Simulation summary

We ran HSEsol on the (101) face of LaOBr (P4/nmm, No. 129) (14.3 Å thick layer) and found that its valence band maximum below the vacuum level is 5.05 eV. When a neutral In-site vacancy in Sn2InNi3 (P6/mmm, No. 191) (36 atoms per supercell) is calculated with r²SCAN, the electronic DOS in a window of about ±0.4 eV centered on the Fermi energy is 0.465 states/eV per atom. When the (100) face of Al2InN3 (Imm2, No. 44) (9.6 Å thick layer) is calculated with HSE06, the average nearest-neighbour interatomic distance is 1.887 angstrom, the extent of the slab's atomic coordinates along the surface normal is 8.197 angstrom and the shortest interatomic distance is 1.777 angstrom. When the (0001) face of Rh3Ta (P6_3/mmc, No. 194) (19.9 Å thick layer) is calculated with r²SCAN, the γ_surf is 2.60 J/m2. When Ca2GeS4 (Fddd) is calculated with r²SCAN, the ΔE_f is -1.58 eV atom⁻¹. We ran MACE-MPA-0 (machine-learned potential) on the (110) face of laurite (RuS2) (7.9 Å thick layer) and found that its γ_surf is 1.72 J/m2. When Ni2Co3Rh (Pm, No. 6) is calculated with PBEsol (remark: doubtful: it relaxed to a cell whose proportions differ from the given one's by over 8%), the magnetic moment per atom is 1.19 μ_B/atom. We ran r²SCAN on the (001) face of Tl2BeGeTe4 (I-42m, No. 121) (13.1 Å thick layer) and found that its computed direct gap E_g,dir is 0.465 eV. We ran PBEsol on Ti2Ta2Pt4Al5Cu3 (Fmm2) and found that its ΔE_f is -0.46 eV atom⁻¹. When α-Zn3P2 (P4_2/nmc, No. 137) is calculated with r2SCAN+D3(BJ)-ATM+SOC, the ΔE_f is -0.26 eV atom⁻¹. Experimentally, Zn3P2 (P42/nmc) has a formation enthalpy of -159.1 kJ/mol (298 K). When Nb2MoRu4Ag (P4/mmm) is calculated with r²SCAN, the electronic DOS in a window of about ±0.4 eV centered on the Fermi energy is 0.780 states/eV per atom. We ran PBEsol on AlHg2AgS4 (Ama2, No. 40) and found that its volume is 23.1 Å³ per atom. When Ca3MgNb2N6 (P1) is calculated with TPSS, the volume is 14.9 Å³ per atom. We ran HSE06 on Al substituting for Sn in Cu2CdSnS3Se (Cm) (1 in 4) and found that its computed widest DOS gap near the Fermi level E_F is 1.215 eV and its computed HOMO-LUMO gap is 0.000 eV. We ran WC on the (001) face of SnGe2 (C2/m, No. 12) (slab thickness 8.2 Å, H-passivated) and found that its valence band maximum below the vacuum level is 4.12 eV. When the (010) face of GaRhY (Pnma, No. 62) (6.4 Å thick layer) is calculated with r²SCAN, the average nearest-neighbour interatomic distance is 2.612 angstrom, the extent of the slab's atomic coordinates along the surface normal is 4.208 angstrom and the shortest interatomic distance is 2.510 angstrom. We ran PET-OMat-S (machine-learned potential) on Y2RuFe3 (P63/mmc) (remark: without LO-TO splitting) and found that its ω_max(Γ) is 234 cm-1. When NiNaO2 (P2_1/c, No. 14) is calculated with PBEsol+DMFT, the computed bandgap is 0.22 eV. When a sheet of Ga5InTe3Se3 (Cm, No. 8) (thickness of 2 layers) is calculated with HSE06+D3 (remark: doubtful), the valence band maximum below the vacuum level is 5.56 eV. When a Pt dopant on a Co site (12-fold site) in Co21B6Sn2 (Fm-3m, No. 225) (on 1 of 21 sublattice sites) is calculated with PBEsol, the substitutional energy is 0.07 eV. We ran r²SCAN on a neutral Al-site vacancy (site 3 of 3) in Al6CuTi7 (P2/m, No. 10) (28-atom cell, chemical potentials of the pure elements) and found that its formation energy is 2.92 eV. When AgCuIn2S4 (I-42m) is calculated with PET-OMat-S (machine-learned potential), the single-crystal elastic constant C44 is 26.81 GPa, the polycrystalline Poisson's ratio ν (Hill average) is 0.354, the speed of sound (longitudinal, polycrystalline) is 4.241 km s⁻¹, the transverse sound velocity v_t of the polycrystalline aggregate is 2.018 km s⁻¹ and the Debye temperature from elastic wave velocities is 236.5 K. When the (110) face of SnAg (I4/m, No. 87) (7.5 Å thick layer) is calculated with LDA, the E_vac − E_F is 4.41 eV. We ran r2SCAN+D3(BJ) on AgSO4 (P-1) and found that its electronic DOS in a window of about ±0.4 eV centered on the Fermi energy is 0.316 states/eV per atom.